- Sc5Ru4Au (space group P4/mmm, No. 123): DFT-PBEsol volume 16.4 Å³/atom
- G-phase Zr6Ni7Al16: DFT-r2SCAN volume 15.0 Å³/atom
- Ti10Ge3Si3 (space group P-62m): DFT-r2SCAN volume 15.7 Å³/atom
- Nd5Sb4Te (space group I4/m, No. 87): r²SCAN+rVV10 volume 32.2 Å³/atom
- Gd(CN2)F (space group Cmcm, No. 63): DFT-r2SCAN volume 12.1 Å³/atom
- Sc3CoIn2 (space group P4/mmm, No. 123): DFT-r2SCAN volume 20.2 Å³/atom
- Cs2TaNiS4 (space group C2/c): r²SCAN+rVV10 volume 29.8 Å³/atom
- Cs8Cu16ZrV7Se32 (space group P1, No. 1): r²SCAN+rVV10 volume 26.1 Å³/atom